First-principles data

Q: What does harmonic transition-state theory on r2SCAN+rVV10//rev-vdW-DF2 give for the reaction RuO(Cp)* → RuO* + (Cp)* on Ru(10-11) (remark: the same calculation in rev-vdW-DF2 missed its lab check on barriers; DFT didn't follow the whole path)?
A: The log10(k1/s⁻¹), forward step, T = 200 °C is 5.0, the log10(k1/s⁻¹), forward step, T = 300 °C is 6.4, the log10(k1/s⁻¹), forward step, T = 400 °C is 7.3 and the log10 kb (s⁻¹ per site, unit coverages) at 300 °C is 1.9.

Task: estimate the harmonic transition-state theory on r2SCAN+rVV10//rev-vdW-DF2 result for the reaction Mo(OH)* → Mo* + OH* on Mo(111) (remark: the same calculation in rev-vdW-DF2 missed its lab check on barriers).
Answer: log10(k1/s⁻¹), forward step, T = 200 °C 5.2, log10(k1/s⁻¹), forward step, T = 300 °C 6.6, log10(k1/s⁻¹), forward step, T = 400 °C 7.6 and log10 kb (s⁻¹ per site, unit coverages) at 300 °C 9.6